DFT-LDA gives the point defect $\mathrm{Sn_{i}}$[0] in trigonal TiSnS$_3$Se (P3m1) (pure-element reservoirs, 24-atom supercell) (remark: doubtful: it includes the strain energy of another functional's geometry) a defect formation energy of 0.28 eV.
DFT (PBE) gives the rhombohedral SrCu$_4$As$_2$ (10-10) surface (R-3m) (thickness t = 4.9 Å) a WF of 3.95 eV.